Calculated properties

We ran DFT-r2SCAN on monoclinic NaCu₃F₇ [C2/c, #15] and found that its elastic tensor component C46 is -1.6 GPa. When La4Sn2N [I4/mmm] is calculated with DFT-r2SCAN, the elastic tensor component C11 is 120 GPa, the elastic tensor component C12 is 28.9 GPa, the elastic tensor component C13 is 41.8 GPa, the elastic tensor component C33 is 101 GPa, the elastic tensor component C44 is 22.0 GPa and the elastic tensor component C66 is 38.9 GPa. When monoclinic Bi₂CuPtO₆ [P2₁/c, #14] is calculated with DFT-r2SCAN, the elastic tensor component C44 is 52.2 GPa, the elastic tensor component C55 is 51.0 GPa, the elastic tensor component C66 is 50.8 GPa, the elastic tensor component C15 is -2.1 GPa, the elastic tensor component C25 is 5.9 GPa and the elastic tensor component C35 is 1.2 GPa. When tetragonal La₂NiPdN [P4/mmm, #123] is calculated with DFT-r2SCAN, the elastic tensor component C11 is 155 GPa, the elastic tensor component C12 is 65.7 GPa, the elastic tensor component C13 is 73.8 GPa, the elastic tensor component C33 is 205 GPa, the elastic tensor component C44 is 22.6 GPa and the elastic tensor component C66 is 37.5 GPa.